Formula	Symmetry	System	Method	Result
Ta3AlC2	#194	N-on-C substitution (N_C), 1-in-16 replacement	DFT-r2SCAN	density of states within about 0.4 eV of the Fermi level 0.195 states/eV per atom
FeSb3	Im-3	neutral Fe vacancy, 32-atom cell	DFT-PBE	density of states within about 0.4 eV of the Fermi level 0.719 states/eV per atom; spin polarisation near the Fermi level -44.59 %; net spin moment of the cell 4.846 μB; largest spin moment on one atom 1.010 μB